Within PET-OMAD-S+D3(BJ) (machine-learned potential), Sc2GaN3 in C2/c is found to have a formation enthalpy of -1.54 eV/atom. Within LDA, orthorhombic TiZrN$_{2}$Cl$_{2}$ in Pmm2, no. 25 is found to have a formation enthalpy of -2.16 eV/atom. Within PBEsol, orthorhombic TaVSi$_{2}$ in Pmmm, no. 47 is found to have a formation enthalpy of -0.31 eV/atom. Within r2SCAN, trigonal Al$_{3}$In$_{3}$P$_{2}$Sb$_{4}$ in P3m1, no. 156 is found to have a formation enthalpy of -0.29 eV/atom. trigonal Ti$_{3}$LaSrLiO$_{9}$ in P3m1, no. 156 was studied in r2SCAN (remark: doubtful: it includes the strain energy of another functional's geometry), where its formation enthalpy equals -3.37 eV/atom. Within r2SCAN, tetragonal Ca$_{6}$PSbCl$_{6}$ in P4/mmm, no. 123 (remark: doubtful: it includes the strain energy of another functional's geometry) is found to have a formation enthalpy of -2.22 eV/atom. Within MACE-MPA-0+D3(BJ) (machine-learned potential), monoclinic Sn$_{5}$ZnO$_{6}$ in Cm, no. 8 is found to have a formation enthalpy of -1.42 eV/atom. tetragonal Fe$_{2}$ZnSr$_{3}$O$_{6}$ in P4/mmm, no. 123 was studied in r²SCAN+rVV10, where its formation enthalpy equals -2.25 eV/atom.